Simulation summary

Q: What does GFN1-xTB (tight binding) give for h-boron nitride [P6$_3$/mmc] (uniaxial ε_[11$\bar{2}$0] = -3%, ε$_⊥$ = 0) (remark: doubtful)?
A: The hole mass (harmonic mean over directions) is 1.216 m_e.

Q: What does SevenNet-l3i5 (machine-learned potential) give for ScIn$_2$GaO$_6$ [R3]?
A: The shear modulus (Hill average) is 65.20 GPa, the Young's modulus (Hill average) is 173.1 GPa, the elastic constant C11 is 279.8 GPa, the elastic constant C12 is 148.2 GPa, the elastic constant C13 is 109.8 GPa and the elastic constant C33 is 227.8 GPa.

Task: estimate the MACE-MPA-0 (machine-learned potential) result for CuMnVF$_6$ [P4$_2$nm] (remark: without LO-TO splitting).
Answer: highest zone-center phonon 475 cm-1

Task: estimate the rVV10 result for VOCl [Pmmn] (+1.5% biaxial strain in the (001) plane) (remark: without LO-TO splitting).
Answer: highest zone-center phonon 542 cm-1